Computed values

When CaSrN4 (space group No. 5) (at 8 GPa) is calculated with DFT-r2SCAN, the longest distance from N to its first shell of neighbours is 1.233 Å and the change in volume is -8.616 %.

When AlGaS3 (space group No. 36) is calculated with PBEsol+D3(BJ) (remark: doubtful: it includes the strain energy of another functional's geometry), the formation energy is -1.00 eV per atom.

When TaCo4 (space group I4/m) is calculated with MACE-MPA-0 (machine-learned potential) (remark: doubtful: it relaxed to a cell whose proportions differ from the given one's by over 8%), the elastic constant C44 is 127.1 GPa, the Poisson's ratio (Hill average) is 0.312, the longitudinal speed of sound in a polycrystal is 5.396 km/s, the transverse speed of sound in a polycrystal is 2.822 km/s and the elastic Debye temperature is 410.0 K.

We ran DFT-HSE06 on Ir7CoPd4 (space group No. 5) and found that its density of states within about 0.4 eV of the Fermi level is 0.690 states/eV per atom, its spin polarisation near the Fermi level is 1.97 % and its largest spin moment on one atom is 2.443 μB.

When Sc3Ga2InN6 (space group No. 38) is calculated with DFT-r2SCAN, the lattice constant a is 4.567 Å, the lattice constant b is 3.593 Å, the lattice constant c is 18.84 Å, the density is 5.083 g/cm³, the mean distance to the nearest neighbour is 2.052 Å and the shortest distance from N to its first shell of neighbours is 1.976 Å.

When Lu2BaO4 (space group No. 227) is calculated with DFT-PBEsol, the volume is 16.5 Å³ per atom.

When SrLaVO4 (space group I4mm) is calculated with HISS (remark: doubtful: the cells may be in different spin or electronic states, so their differences needn't come from the stated change), the calculated band gap is 2.32 eV.

When C2H6Zn (space group No. 14) is calculated with PBEsol+D3(BJ), the volume is 8.6 Å³ per atom.